Formula; Space group; Method; Remark; Result
monoclinic HoPrNa2Se4; P2/m; HSE; 4f levels left out; theoretical direct band gap 2.52 eV
C12H8O3; P-1; HSE; -; "theoretical direct band gap 3.51 eV; theoretical E_gap with SO coupling 3.50 eV"
orthorhombic NpSrO3; Imma; r²SCAN+U; -; "theoretical direct band gap 2.35 eV; theoretical E_gap with SO coupling 2.14 eV"
triclinic C20H20CuN10O8; P-1; HSE; -; theoretical direct band gap 3.29 eV
Ca2ScGaTe5; Cmc21; HSE; -; "theoretical direct band gap 1.37 eV; theoretical E_gap with SO coupling 1.04 eV; theoretical minimum direct band gap with spin-orbit coupling 1.11 eV"
monoclinic GaCs4Br7; C2; HSE; -; "theoretical direct band gap 3.74 eV; theoretical E_gap with SO coupling 3.65 eV"
Y4Ti3GeO14; R-3m; r²SCAN; -; theoretical direct band gap 3.46 eV
Ti2Pt2SnGe; Pm; HSE; -; "theoretical direct band gap 1.41 eV; theoretical E_gap with SO coupling 1.34 eV; theoretical minimum direct band gap with spin-orbit coupling 1.34 eV"
monoclinic ordered Rb0.25K0.75I; P2/c; r²SCAN+rVV10; -; "theoretical direct band gap 4.53 eV; theoretical E_gap with SO coupling 4.21 eV"
orthorhombic InNaOS; Pmc2_1; HSE; -; "theoretical direct band gap 3.17 eV; theoretical E_gap with SO coupling 3.17 eV"
monoclinic VSrRbSe4; P2_1/m; HSE; -; "theoretical direct band gap 1.92 eV; theoretical E_gap with SO coupling 1.84 eV"
triclinic Mn2Fe3SnP6O24; P1; HSE; -; theoretical direct band gap 0.69 eV